Simulation summary

We ran DFT-PBEsol on the (100) surface of KCuO2 (Cmcm) (6.7 Å film) and found that its electron affinity χ is 3.79 eV. When a 2D sheet of CaSb2F12 (C2) (1 monolayer) is calculated with HSEsol, the electron affinity χ is 5.06 eV. We ran HISS on the (11-20) surface plane of Sc2In3N5 (R3m) (7.0 Å thick film) and found that its electron affinity χ is 3.03 eV. We ran r2SCAN+D3(BJ) on a 2D sheet of AlPSe3 (R3) (4 ML) (remark: doubtful) and found that its electron affinity χ is 3.78 eV. When a sheet of HfZrTiS6 (Cm) (2 layers) is calculated with optB88-vdW, the electron affinity χ is 5.89 eV. When a 2D sheet of AsSe2 (C2) (1 monolayer) is calculated with rVV10, the electron affinity χ is 3.90 eV. We ran SG4 on a 2D sheet of Zr2Pt3Se10 (C2/m) (1 monolayer) and found that its electron affinity χ is 4.49 eV. Experiment gives V2O5 (Pmmn) an electron affinity of 6.46 eV. When the (100) surface plane of α-V2O5 (Pmmn) (8.8 Å thick film) is calculated with DFT (LDA), the electron affinity χ is 6.07 eV. When the (100) surface plane of TlHfS2Cl (P21/m) (16.0 Å thick film) is calculated with DFT-r2SCAN, the electron affinity χ is 3.96 eV. When the (100) surface plane of Cs2MoOBr5 (I4mm) (11.2 Å thick film) is calculated with DFT-PBEsol, the electron affinity χ is 4.89 eV. We ran DFT-r2SCAN on the (11-20) surface plane of InGa2B2Sb5 (R3m) (8.2 Å thick film) and found that its electron affinity χ is 4.29 eV. We ran DFT-HSE06 on the (010) surface of BaCaC2O6 (P21/m) (10.4 Å film) and found that its electron affinity χ is 1.62 eV. When a 2D sheet of HfTiSnS6 (R3) (2 ML) is calculated with r2SCAN+D3(BJ) (remark: doubtful: the cells may differ in a second way, such as a distortion that only some of them made, so their differences needn't come from the stated change), the electron affinity χ is 5.93 eV. We ran DFT (LDA) on the (001) surface plane of CsC2N5 (C2/c) (15.0 Å thick film) and found that its electron affinity χ is 2.44 eV. We ran DFT-HSE06 on the (100) surface plane of NaHgPS4 (I-4) (15.9 Å thick film) (remark: doubtful: the cells may differ in a second way, such as a distortion that only some of them made, so their differences needn't come from the stated change) and found that its electron affinity χ is 2.90 eV. When the (001) surface of Pb5S4Se (I4/m) (11.9 Å film) is calculated with DFT-HSE06, the electron affinity χ is 2.79 eV. We ran DFT-HSE06 on the (11-20) surface plane of B4PAs2Sb (R3m) (6.8 Å thick film) and found that its electron affinity χ is 4.51 eV. When a neutral Zr vacancy in a sheet of ZrS2Br2 (30-site supercell) is calculated with r2SCAN+D3(BJ)-ATM, the electron affinity χ is 6.15 eV. We ran r2SCAN+SOC on the (001) surface plane of La2WN4 (Fddd) (9.8 Å thick film) and found that its electron affinity χ is 3.48 eV. We ran DFT-HSE06 on a slab model of the (110) surface of K2NiO2 (~11 Å thick, outermost Ni replaced by Mn) and found that its electron affinity χ is 1.97 eV. We ran MS0 on the (10-11) surface plane of LaBiO3 (R-3) (10.2 Å thick film) and found that its electron affinity χ is 2.80 eV. When the (100) surface of Cs2AgCuBr6 (I4/mmm) (3.7 Å film) is calculated with SOGGA, the electron affinity χ is 5.63 eV. We ran DFT-HSE06 on the (001) surface plane of AuBiTe (P213) (10.3 Å thick film) and found that its electron affinity χ is 4.26 eV. We ran DFT-r2SCAN on the (101) surface of α-CuAlBr4 (P-42c) (5.0 Å film) and found that its electron affinity χ is 2.76 eV. We ran DFT-HSE06 on the (110) surface plane of double perovskite Ba2CdTeO6 (11.8 Å thick film) and found that its electron affinity χ is 4.16 eV. We ran DFT-PBEsol on the (010) surface plane of Zn2SiF8 (C2/m) (9.7 Å thick film) and found that its electron affinity χ is 4.79 eV. We ran DFT-HSE06 on the (100) surface plane of Sr4SbTe2Cl (I4/mmm) (6.5 Å thick film) and found that its electron affinity χ is 2.13 eV. We ran MGGAC on the (11-20) surface plane of RbAuTe (P63/mmc) (7.0 Å thick film) and found that its electron affinity χ is 2.39 eV. When the (001) surface plane of scheelite ScVO4 (13.2 Å thick film) is calculated with r2SCAN+D3(BJ)-ATM, the electron affinity χ is 5.34 eV. When the (111) surface plane of Cs2ThI6 (Fm-3m) (6.9 Å thick film) is calculated with MVS, the electron affinity χ is 2.58 eV. When the (100) surface of BaHgAsF (P4/nmm) (8.9 Å film) is calculated with TM, the electron affinity χ is 2.68 eV. When the (010) surface of Ag2Cr2SiS6 (C2/m) (5.1 Å film) is calculated with DFT-HSE06 (remark: not the ground state), the electron affinity χ is 4.88 eV.